First-principles data

Task: estimate the RPBE result for CO on the bare ruthenium (0001) surface (associative (non-dissociative) adsorption at 0.99 nm⁻²).
Answer: shortest C-Ru bond length between adsorbate and surface 1.89 angstrom